Calculated properties

At the r2SCAN level, an O atom (bonded to 2 In and 1 Ga; 2.79 Å from the defect) at interstitial H (charge -1; as a hydroxyl; nearest metals Zn at 2.6 Å, Zn at 2.7 Å, Zn at 2.8 Å, In at 2.9 Å and In at 3.3 Å) in amorphous InGaZnO4 (cooled at 270 K/ps) (remark: not checked against measurements; a learned potential made the glass; metals trap two of the electrons, and in HSE06 such forms are almost never as stable as charge +1; includes a lasting rearrangement of the glass; without the cell's charged background, about 0.2 eV higher per unit of positive charge; with the core hole its sign may differ) shows an initial-state O 1s binding-energy shift (relative to its element's mean in the defect-free film) of 0.06 eV and an initial-state O 1s binding-energy shift (relative to the same atom without the defect) of -0.16 eV.
According to PBE0-D3(BJ)//ωB97X-D3(BJ), the gas-phase dissociation PCl2(OEt) → PCl(OEt) + Cl (remark: not checked against measurements) has a bond dissociation energy at 0 K of 3.54 eV.